GGA-PBEsol run on Y2Cu4Al3Ga [Amm2] finished: atomic volume = 16.9 Å^3/atom
r²SCAN run on Cs3RbBr4 [Cmmm], Se substituting for Br (next to 5 Cs and 1 Rb), 1 in 16 finished: total spin magnetic moment of the cell = 1 μ_B